Calculated properties

adsorbed CH on Ir(211) was studied in rev-vdW-DF2, where its shortest bond from adsorbate C to surface Ir equals 2.00 Å and its C-H bond length within the adsorbate equals 1.10 Å. Within LAK on r²SCAN geometries, an O atom (of a hydroxyl; neighbours Zn at 2.10 Å (which has 5 O), In at 2.23 Å (5 O), Ga at 2.30 Å (4 O); H at 0.970 Å; 0.97 Å from the defect) at interstitial H (charge -1; as a hydroxyl; nearest metals Zn at 2.5 Å, Ga at 2.5 Å, In at 2.7 Å, Ga at 2.8 Å and Ga at 2.8 Å) in amorphous In-Ga-Zn-O (In:Ga:Zn = 2:2:1) (remark: such values missed their lab check; a learned potential made the glass; metals trap two of the electrons, and in HSE06 such forms are almost never as stable as charge +1) is found to have a quadrupole coupling C_Q of ¹⁷O of -5.63 MHz and a field-gradient asymmetry η of 0.66. Within r²SCAN, diffusion of the Co self-interstitial along the coincidence interface of Si-terminated CoSi2(111) with Si-terminated 3C-SiC(111) (near-coincidence 9:13 cell, rotated through 13.9°, SiC layer under 1.5% and 1.5% in-plane strain) (remark: this method missed its lab check; an idealized interface; not relaxed in its magnetic state) is found to have a migration barrier (along [-101]) of 2.53 eV, a migration barrier (along [1-21]) of 2.53 eV, a migration barrier in the easiest direction minus the bulk's of -0.17 eV and a migration barrier in the easiest direction minus the bulk's, plus the segregation energy of 0.03 eV. Within scalar-relativistic ωB97M-V, the isolated neutral Ne–Ca diatomic system (most stable electronic state found within the spin-unrestricted approach) (remark: unlike r2SCAN's) is found to have a net number of unpaired spins (0.8 Å apart) of 0.00. The etch step (*O)3Si(NH2) + H2O(g) → (*O)3Si(OH) + NH3(g) (H2O replacing NH2) on OH-terminated SiO₂(101) (α-cristobalite, single silanols, 4.9 OH nm⁻²) (1.63 nm² slab model) was studied in HSE06-D3(BJ)//r²SCAN+rVV10 with a CCSD(T) cluster correction (remark: r2SCAN+rVV10 missed its lab check on barriers), where its activation barrier (from the adsorbed state) equals 1.65 eV, its transition-state energy (relative to the separated reactants) equals 0.97 eV and its reverse barrier (from the adsorbed products) equals 1.52 eV. Within r²SCAN, Al substituting for Ru at the Σ3 (112)[1-10] symmetric tilt grain boundary in CsCl-type RuAl (one antisite atom per 0.87 nm²) (remark: not checked against measurements; the host has moments that may be an artifact) is found to have a Rice-Wang change in the work of separation per antisite atom (negative if embrittling) (antisite atom at its most stable site on either fracture surface) of -1.34 eV, a change in the work of separation per area (antisite atom at its most stable site on either fracture surface) of -0.25 J/m² and a free-surface segregation energy from a substitutional site in bulk RuAl (negative if bound) (antisite atom at its most stable site on either fracture surface) of -1.98 eV. The reaction MoOCl4 → MoOCl3* + Cl* on bare Ta(110) surface (slab cell with a surface area of 1.23 nm²) was studied in rev-vdW-DF2//r²SCAN+rVV10 (remark: not checked against measurements; other bonds change too), where its reaction energy (from the separated reactants to the adsorbed products, with the surface annealed) equals -8.72 eV. An O atom (bonded to 2 In and 1 Ga; 3.82 Å from the defect) at interstitial H (charge +1; as a hydroxyl; nearest metals Zn at 2.4 Å, In at 2.5 Å, Zn at 2.8 Å, Zn at 2.9 Å and Ga at 3.2 Å) in amorphous InGaZnO4 of low density (4.75 g/cm³) was studied in r²SCAN (remark: not checked against measurements; a learned potential made the glass; includes a lasting rearrangement of the glass; without the cell's charged background, about 0.2 eV higher per unit of positive charge; with the core hole its sign may differ), where its initial-state O 1s binding-energy shift (relative to its element's mean in the defect-free film) equals 0.11 eV and its initial-state O 1s binding-energy shift (relative to the same atom without the defect) equals -0.08 eV.